Within r²SCAN, tetragonal Pd3Ga (P4/mbm, No. 127) is found to have a mean Pd Bader volume of 15.9 Å3 and a mean Ga Bader volume of 11.5 Å3.
hexagonal Ba3Sr4(BO3)3F5 (P63mc, No. 186) was studied in r²SCAN, where its effective hole mass along the crystallographic c axis equals 16 m_0.
Within r²SCAN, Nb14MoPd (P4/mmm) is found to have a 4d orbital population per Nb atom (occupied states) of 4.2, a mean energy of the filled niobium 4d states measured from the Fermi level of -1.75 eV, a 4d orbital population per Mo atom (occupied states) of 5.2, a mean energy of the filled molybdenum 4d states measured from the Fermi level of -1.99 eV, a 4d orbital population per Pd atom (occupied states) of 9.1 and a mean energy of the filled palladium 4d states measured from the Fermi level of -3.88 eV.
orthorhombic ordered Zr0.5Ti0.5Mo7 (Cmmm, No. 65) was studied in r²SCAN, where its volume-normalised absorption cross-section of a small spherical particle in water over 400–700 nm equals 9.8 μm²/μm³ and its volume-normalised absorption cross-section of a small spherical particle in water over 700–1350 nm equals 3.6 μm²/μm³.
orthorhombic Cs2Be3S4 (Ibam, No. 72) was studied in r²SCAN, where its electron effective mass along [010] equals 0.46 m_0, its electron m* (∥ a) equals 0.46 m_0 and its electron effective mass along c equals 0.56 m_0.
triclinic MgCoO(PO4) (P-1, No. 2) was studied in r2SCAN+U, where its mean Mg Bader volume equals 4.9 Å3, its mean Co Bader volume equals 7.9 Å3, its mean P Bader volume equals 2.8 Å3 and its mean O Bader volume equals 14.3 Å3.
Within r²SCAN, tetragonal La2RhGa10 (I4/mmm, No. 139) is found to have an elastic constant C11 of 129 GPa, an elastic constant C12 of 58.3 GPa, an elastic constant C13 of 56.7 GPa, an elastic constant C33 of 138 GPa and an elastic constant C66 of 35.1 GPa.
Within r²SCAN, orthorhombic MnPd3In2 (Cmmm, No. 65) is found to have a g(EF) of 0.31 per eV per atom.
tetragonal SmPdSb2 (P4/nmm, No. 129) was studied in r²SCAN, where its worst-axis ρ0λ equals 40.3 ×10⁻¹⁶ Ω m².
cubic Ni2FeS4 (Fd-3m, No. 227) was studied in r²SCAN, where its nearest-neighbour Fe–S distance equals 2.24 angstrom and its nearest-neighbour Ni–S distance equals 2.32 angstrom.
monoclinic KGe2Cl6 (C2/m, No. 12) was studied in r2SCAN+rVV10, where its orbital-resolved DOS at EF for Ge 4s (eV⁻¹ per Ge atom) equals 0.16, its orbital-resolved DOS at EF for Ge 4p (eV⁻¹ per Ge atom) equals 0.076 and its orbital-resolved DOS at EF for Cl 3p (eV⁻¹ per Cl atom) equals 0.077.
Within r²SCAN, orthorhombic Zr3Rh2Cu (Cmmm, No. 65) is found to have a worst-axis ρ0λ of 14.7 ×10⁻¹⁶ Ω m².